Calculated properties

When MoO2Cl2 adsorbed on a full inhibitor layer of hexafluoroacetylacetone (enol) (bound by Hhfac + OH* → C5HO2F6* + H2O; 2.7 per nm²) on amorphous Al2O3 surface bearing 7.2 OH groups per nm² (supercell area of 1.11 nm²) is calculated with HSE06-D3(BJ)//r²SCAN+rVV10 (remark: not checked against measurements; one patch of a glass that a learned potential made; the slab has a lower form), the molecular ΔE_ads (negative for binding) is -0.45 eV.
When bis(ethylcyclopentadienyl)ruthenium adsorbed on a full inhibitor layer of butylphosphonic acid (bound by BuPO3H2 + OH* → PC4H10O3* + H2O; 3.3 per nm²), less one molecule per cell, on amorphous HfO2 surface bearing 6.7 OH groups per nm² (supercell area of 1.19 nm²) is calculated with r²SCAN+rVV10 (remark: not checked against measurements; one patch of a glass that a learned potential made), the molecular ΔE_ads (negative for binding) is -1.30 eV.
We ran ωB97M-V//r²SCAN+rVV10 on SiH2I2 adsorbed on model SiOCH: methylated a-SiO2, 2.8 Si-CH3 nm⁻², 1.4 OH nm⁻² (supercell area of 1.45 nm²) (remark: not checked against measurements; one patch of a glass that a learned potential made; the slab may have a lower form) and found that its molecular ΔE_ads (negative for binding) is -0.65 eV.
We ran optB88-vdW//r²SCAN+rVV10 on tricarbonyl(2,3-dimethylbutadiene)ruthenium adsorbed on a full inhibitor layer of pyridine (bound by pyridine → C5H4N* + ½ H2; 4.5 per nm²) on bare TiN(100) (1.78 nm² cell) (remark: not checked against measurements; its electronic state is in doubt) and found that its molecular ΔE_ads (negative for binding) is -0.66 eV.
When tetrakis(dimethylamido)molybdenum adsorbed on a full inhibitor layer of aniline (bound by aniline → C6H6N* + ½ H2; 2.6 per nm²) on clean Mo(110) surface (supercell area of 1.54 nm²) is calculated with r²SCAN+rVV10 (remark: not checked against measurements), the molecular ΔE_ads (negative for binding) is -0.76 eV.
We ran optB88-vdW//r²SCAN+rVV10 on WOCl4 adsorbed on a full inhibitor layer of butanethiol (bound by BuSH → C4H9* + S* + ½ H2; 2.7 per nm²), less one molecule per cell, on clean W(110) surface (supercell area of 1.48 nm²) (remark: not checked against measurements) and found that its molecular ΔE_ads (negative for binding) is -3.57 eV.
When RuO4 adsorbed on bare tetragonal W2N(001), of the β-Mo2N type (supercell area of 1.46 nm²) is calculated with optB88-vdW//r²SCAN+rVV10 (remark: not checked against measurements; its electronic state is in doubt; the slab has a lower form), the molecular ΔE_ads (negative for binding) is -10.25 eV.
When MoF6 adsorbed on clean Ru(0001) surface (supercell area of 1.01 nm²) is calculated with optB88-vdW//r²SCAN+rVV10 (remark: not checked against measurements), the molecular ΔE_ads (negative for binding) is -1.60 eV.
We ran rev-vdW-DF2//r²SCAN+rVV10 on HfCl4 adsorbed on a full inhibitor layer of hexanethiol (bound by HexSH → C6H13S* + ½ H2; 6.1 per nm²) on clean Cu(111) surface (supercell area of 1.48 nm²) (remark: not checked against measurements) and found that its molecular ΔE_ads (negative for binding) is -0.25 eV.
We ran HSE06-D3(BJ)//r²SCAN+rVV10 on tricarbonyl(trimethylenemethane)ruthenium adsorbed on a full inhibitor layer of acetylacetone (enol) (bound by Hacac + OH* → C5H7O2* + H2O; 2.0 per nm²), less one molecule per cell, on amorphous TiO2 surface bearing 4.1 OH groups per nm² (supercell area of 1.46 nm²) (remark: not checked against measurements; one patch of a glass that a learned potential made) and found that its molecular ΔE_ads (negative for binding) is -0.88 eV.
We ran rev-vdW-DF2//r²SCAN+rVV10 on tricarbonyl(trimethylenemethane)ruthenium adsorbed on a full inhibitor layer of dichlorodimethylsilane (bound by SiMe2Cl2 + H* → SiC2H6Cl* + HCl; 2.6 per nm²) on a-Si3N4 with 4.3 NH2/nm² and 4.3 NH/nm² (supercell area of 1.16 nm²) (remark: not checked against measurements; one patch of a glass that a learned potential made; the slab has a lower form) and found that its molecular ΔE_ads (negative for binding) is -0.49 eV.
We ran HSE06-D3(BJ)//r²SCAN+rVV10 on MoO2Cl2 adsorbed on a full inhibitor layer of ethanol (bound by EtOH + OH* → C2H5O* + H2O; 4.5 per nm²), less one molecule per cell, on hydroxylated monoclinic ZrO2(-111), with 4.5 bridging OH per nm² (1.33 nm² cell) (remark: not checked against measurements; includes a rearrangement of the surface) and found that its molecular ΔE_ads (negative for binding) is -2.33 eV.
When bis(cyclopentadienyl)ruthenium adsorbed on H/Si(100)-(2×1) at one H per dimer atom (supercell area of 1.18 nm²) is calculated with rev-vdW-DF2//r²SCAN+rVV10 (remark: not checked against measurements), the molecular ΔE_ads (negative for binding) is -0.53 eV.
When tricarbonyl(trimethylenemethane)ruthenium adsorbed on a full inhibitor layer of acetylacetone (enol) (bound by Hacac + OH* → C5H7O2* + H2O; 2.8 per nm²), less one molecule per cell, on wurtzite CoO(0001) with 5.7 bridging OH per nm² (a model of cobalt's native oxide) (1.40 nm² cell) is calculated with optB88-vdW//r²SCAN+rVV10 (remark: not checked against measurements; this method nearly closes the oxide's gap), the molecular ΔE_ads (negative for binding) is -0.79 eV.
We ran r²SCAN+rVV10 on dimethylbis(methylcyclopentadienyl)hafnium adsorbed on clean Pt(111) surface (supercell area of 1.07 nm²) (remark: a lower, reacted state exists; its electronic state is in doubt) and found that its molecular ΔE_ads (negative for binding) is -2.34 eV.
We ran optB88-vdW//r²SCAN+rVV10 on aniline adsorbed on bare NiSi(010), in the setting Pnma, whose b is the shortest axis (1.13 nm² cell) (remark: not checked against measurements; the slab has a lower form) and found that its molecular ΔE_ads (negative for binding) is -1.82 eV.
We ran ωB97M-V//r²SCAN+rVV10 on aniline adsorbed on hexagonal-phase La2O3(0001) hydroxylated to 10.0 OH groups/nm² (supercell area of 1.20 nm²) (remark: not checked against measurements; includes a rearrangement of the surface; the slab has a lower form; the surface has many forms, and lower ones may exist) and found that its molecular ΔE_ads (negative for binding) is -1.14 eV.
We ran r²SCAN+rVV10 on bis(ethylcyclopentadienyl)ruthenium adsorbed on a full inhibitor layer of aniline (bound by aniline → C6H6N* + ½ H2; 3.4 per nm²) on bare WC(0001), ending in W (supercell area of 0.88 nm²) (remark: not checked against measurements; crowded by its periodic images) and found that its molecular ΔE_ads (negative for binding) is -1.09 eV.
We ran r²SCAN+rVV10 on MoCl5 adsorbed on a full inhibitor layer of trimethoxy(propyl)silane (bound by Si(nPr)(OMe)3 → SiC5H13O2* + CH3O*; 1.3 per nm²) on clean (001) surface of C54-TiSi2 (supercell area of 1.57 nm²) (remark: not checked against measurements; includes a rearrangement of the surface; the inhibitors move aside, over an unknown barrier; the slab has a lower form) and found that its molecular ΔE_ads (negative for binding) is -5.31 eV.